Crystal; System; Functional; Remark; BE(Rh 3d5/2) relative to the Fermi edge with single-line experimental calibration [eV]; XPS chemical shift of Rh 3d5/2 from the substrate component [eV]
bare Rh(111); "surface Rh atom (bonded to 9 Rh, and to Cl of the adsorbate; 0.1 Å above the adsorbate-free surface's top heavy atom) beside intact adsorbed SiMe3Cl, coverage 1.01 per nm²"; PBEsol ΔSCF on r2SCAN+rVV10 geometries; "its lab check passed, but had no case like this; at best metastable, as a reacted form is lower"; 306.92; -0.30